Computed values

Crystal	Theory	Remark	Energy change on exchange with a top-layer atom [eV]
single Pt adatom on the W(100) surface	r2SCAN+rVV10	the slab's magnetism may be an artefact	0.654
single Ir adatom on the Ni(100) surface	RPBE	-	-0.554
single W atom adsorbed on a pseudomorphic Pd bilayer on Mo(110)	r2SCAN+rVV10	a lower site may have been missed; the adatom is metastable, as it's lower once it enters or rearranges the surface; the adatom is partly embedded, or the surface buckles under it; the added element's arrangement is assumed	-1.225
single Zn adatom on the Al(110) surface	r2SCAN+rVV10	-	-0.049
a single Co adatom on two layers of pseudomorphic Ni on Cu(100)	PBEsol	the added element's arrangement is assumed	-0.117